DFT results

r2SCAN predicts that Pd8AgSe2 (space group No. 8) has a ΔE_f of -0.12 eV per atom.
r2SCAN predicts that Cr2Pd3Pt3 (space group No. 47) has a ΔE_f of -0.26 eV per atom.
r2SCAN gives Sc5ZrIr6 (space group No. 71) a ΔE_f of -1.08 eV per atom.
r2SCAN+rVV10 gives Mg3SnTe4 (space group P2/c) a ΔE_f of -0.79 eV per atom.
r2SCAN gives Sc15C19 (space group P4/mnc) a ΔE_f of -0.56 eV per atom.
r2SCAN gives Mg5AgIn2 (space group No. 44) a ΔE_f of -0.10 eV per atom.
r2SCAN predicts that La2Pt4InSb3 (space group No. 115) has a ΔE_f of -1.00 eV per atom.
r2SCAN gives NiRuGa2 (space group No. 225) a ΔE_f of -0.35 eV per atom.
r2SCAN gives Sr2CuAu4Al3 (space group P-4m2) a ΔE_f of -0.60 eV per atom.
r2SCAN gives La6RuPt3 (space group No. 14) a ΔE_f of -0.85 eV per atom.
r2SCAN+U predicts that Li2CeCmMo4O16 (space group No. 81) has a ΔE_f of -2.48 eV per atom.
r2SCAN gives MgPdIn4 (space group No. 63) a ΔE_f of -0.27 eV per atom.